Crystal; Case; Theory; Remark; C_Q (e²qQ/h) of ¹⁷O [MHz]
low-density non-crystalline InGaZnO4 (mass density 4.75 g/cm³); "O atom (bonded to 2 Ga and 1 Zn; 2.94 Å from the defect) at an O vacancy holding two H (charge 0; as two H on metals; the missing O was bonded to 1 In, 1 Ga and 1 Zn; nearest metals Ga at 2.0 Å, Zn at 2.2 Å, In at 2.2 Å, Ga at 3.0 Å and Zn at 3.7 Å)"; LAK on r2SCAN geometries; "such values missed their lab check; a learned potential made the glass"; 4.68